Simulation summary

Task: estimate the DFT-PBE result for the (010) surface of GeSiN2O (Cc) (11.3 Å film).
Answer: electron affinity 4.08 eV

Q: What does revTPSS give for a two-dimensional crystal of PbSnO₂ (lead tin oxide) (Pmma) (layer count 2)?
A: The electron affinity is 2.92 eV.

Q: What does DFT-PBE give for OsSbSe(100) (P2₁/c) (11.7 Å thick film)?
A: The electron affinity is 4.52 eV.

Task: estimate the PBE+D3 result for a sheet of InAlS3 (Cm) (3 layers) (remark: doubtful).
Answer: electron affinity 5.45 eV

Task: estimate the DFT (LDA) result for ordered Sn₀.₅Ge₀.₅Se(110) (Cmc2₁) (12.5 Å thick film).
Answer: electron affinity 4.08 eV

Task: estimate the HSE06@PBE result for a two-dimensional crystal of InTe (indium telluride) (P6̄m2) (1 monolayer).
Answer: electron affinity 3.58 eV

Task: estimate the DFT-PBEsol result for BaSiN₂(001) (Cmce) (11.3 Å thick film).
Answer: electron affinity 1.25 eV

Q: What does PBE0@PBE give for a two-dimensional crystal of BiSbTe₃ (P2/m) (1 monolayer)?
A: The electron affinity is 3.81 eV.

Task: estimate the hybrid DFT (HSE06) result for the (11-20) surface of CuPt-ordered InGaSb2 (R3m) (9.1 Å film).
Answer: electron affinity 3.74 eV

Q: What does DFT-PBEsol give for KHS(100) (P2₁/m) (8.4 Å thick film)?
A: The electron affinity is 1.44 eV.

Task: estimate the DFT-PBEsol result for delafossite CuGaO₂(112̄0) (R3̄m) (7.4 Å thick film).
Answer: electron affinity 4.09 eV

Task: estimate the DFT-PBE result for the (010) surface of SnGe4Te5 (Cm) (4.2 Å film).
Answer: electron affinity 3.96 eV

Task: estimate the r²SCAN+D3(BJ) result for a sheet of Sb4S3Te3 (Cm) (2 layers) (remark: doubtful).
Answer: electron affinity 4.16 eV

Q: What does DFT-PBEsol give for Ge₂SiN₄(010) (P2₁/m) (4.6 Å thick film)?
A: The electron affinity is 5.53 eV.

Task: estimate the SCAN result for a (101̄0)-oriented film of CdSe (cadmium selenide) (thickness t ≈ 8 Å).
Answer: electron affinity 4.35 eV

Task: estimate the DFT-PBEsol result for MgScSe₂I(100) (I4̄m2) (6.4 Å thick film).
Answer: electron affinity 4.73 eV